First-principles data

According to DFT-r2SCAN, the rock-salt TiN(001) / bcc Mo(110) junction (layers listed bottom to top, 5:7 commensurate supercell, up to 2.6% strain, close-packed directions misaligned by 9° between successive crystals) (remark: an idealized interface) has a net Bader charge per area of the lower TiN of -1.1 e/nm² and a net Bader charge per area of the upper Mo of 1.1 e/nm².